Computed values

DFT-PBEsol gives P diffusion along the Σ3(111)[1-10] symmetric tilt GB in fcc Ir (remark: the same calculation in r2SCAN missed its lab check) a vacancy-mediated migration barrier of substitutional P on Ir sites along [1-10], as an P–vacancy pair of 1.67 eV and a vacancy-mediated migration barrier of substitutional P on Ir sites along [11-2], as an P–vacancy pair of 1.67 eV.